DFT results

HSE06 predicts that a neutral H interstitial in CaSc2In9 (space group P4/mmm) (supercell size: 24 atoms, reference: pure elements) (remark: doubtful: it includes the strain energy of another functional's geometry) has an energy of formation of 0.55 eV.